DFT results

## PtNiSi2 [Pmn21], (100) surface, 7.0 Å film
PBE results
D(E) averaged from about 0.2 eV below to about 0.2 eV above EF: 0.408 states/eV per atom

## fcc Pt(001) slab, 9.8 Å thick
PBE results
D(E) averaged from about 0.2 eV below to about 0.2 eV above EF: 1.744 states/eV per atom